Crystal  Symmetry  System  Method  Remark  Result
bixbyite In2O3  -  N at an interstitial site, most stable configuration of each charge state  DD-r2SCAN  not checked against measurements  lowest principal value of the elastic dipole (positive if it expands the crystal) (charge +3, Fermi level at the valence band top) 16.8 eV; middle principal value of the elastic dipole (positive if it expands the crystal) (charge +3, Fermi level at the valence band top) 19.1 eV; highest principal value of the elastic dipole (positive if it expands the crystal) (charge +3, Fermi level at the valence band top) 21.2 eV
4H-SiC  P63mc  substitutional B impurity at the Si site paired with a Si monovacancy, in the most stable geometry along its diffusion pathway  HSE06 hybrid DFT  a rival form or path lies close; the pair may not be bound; the supercell may bias an open shell's anisotropy; not checked against measurements  lowest principal value of the elastic dipole (positive if it expands the crystal) (charge -2, Fermi level at the valence band top) -9.7 eV; middle principal value of the elastic dipole (positive if it expands the crystal) (charge -2, Fermi level at the valence band top) -4.8 eV; highest principal value of the elastic dipole (positive if it expands the crystal) (charge -2, Fermi level at the valence band top) -0.6 eV
HfZrO4  Pc  Cr on Hf's site, an ordered alloy, in its lowest form at each charge  r2SCAN meta-GGA  the supercell may bias an open shell's anisotropy; not checked against measurements  lowest principal value of the elastic dipole (positive if it expands the crystal) (charge -2, Fermi level at the valence band top) -0.8 eV; middle principal value of the elastic dipole (positive if it expands the crystal) (charge -2, Fermi level at the valence band top) 3.0 eV; highest principal value of the elastic dipole (positive if it expands the crystal) (charge -2, Fermi level at the valence band top) 9.2 eV
monoclinic ZrO2  P21/c  N on O's site, in its lowest form at each charge  HSE06 hybrid DFT  not checked against measurements  lowest principal value of the elastic dipole (positive if it expands the crystal) (charge -1, Fermi level at the valence band top) -0.1 eV; middle principal value of the elastic dipole (positive if it expands the crystal) (charge -1, Fermi level at the valence band top) 1.6 eV; highest principal value of the elastic dipole (positive if it expands the crystal) (charge -1, Fermi level at the valence band top) 5.5 eV